- Mg3HfSe2Br6 (space group P2_1/c, No. 14): r²SCAN mh* (harmonic average over directions) 1.347 mₑ
- Ag4Cd2SnGeS8 (space group Pm, No. 6): GGA-PBEsol mh* (harmonic average over directions) 0.230 mₑ
- H3CdSBr3 (space group P1), on the lattice of H3CdSI3: HLE16 (remark: doubtful) mh* (harmonic average over directions) 5.177 mₑ
- Mg3Zn3Se4Te2 (space group P3m1, No. 156): EV93 mh* (harmonic average over directions) 0.504 mₑ
- PbSbAsO6 (space group P312, No. 149), in the unit cell of BaSbAsO6: GGA-PBEsol mh* (harmonic average over directions) 0.695 mₑ, G_VRH 39.27 GPa, Young's modulus E in the Hill approximation 101.7 GPa, elastic stiffness coefficient c11 206.1 GPa, elastic stiffness coefficient c12 92.15 GPa
- Sn3HfO8 (space group C222, No. 21), in the unit cell of Sn3GeO8: GGA-PBEsol mh* (harmonic average over directions) 2.090 mₑ
- SrRuFeO6 (space group P-31c, No. 163): r²SCAN mh* (harmonic average over directions) 3.700 mₑ, maximum local spin moment 2.493 μB, energy relative to the P312 ordering -0.508 meV atom⁻¹
- AlGa4NP4 (space group P1, No. 1): AK13 mh* (harmonic average over directions) 0.408 mₑ
- V2O5 (space group Pbam, No. 55): GGA-PBEsol (remark: doubtful: it relaxed to a cell whose proportions differ from the given one's by over 8%) mh* (harmonic average over directions) 2.707 mₑ
- Ba2GaNbO6 (space group P4/mmm, No. 123), -2.4% uniaxial deformation along [100]: HSE (remark: doubtful) mh* (harmonic average over directions) 1.431 mₑ
- RbAgSiCl6 (space group P312): PBEsol+D3(BJ) (remark: doubtful) mh* (harmonic average over directions) 3.770 mₑ
- Cs2LiCoC6N6 (space group Fm-3m): DFT-LDA mh* (harmonic average over directions) 3.958 mₑ